DFT results

Within DD-r2SCAN, a vacancy of Al in theta-Al2O3 (C2/m) (in its lowest form at each charge) (remark: the supercell may bias an open shell's anisotropy; not checked against measurements) is found to have a gradient of formation energy against tensile biaxial strain, (001) plane, charge -2, p-type limit (EF at VBM) of 220 meV/% and a dE_f/dε (uniaxial stress ∥ [100], tensile ε > 0, q = -2, EF = E_VBM) of -45 meV/%.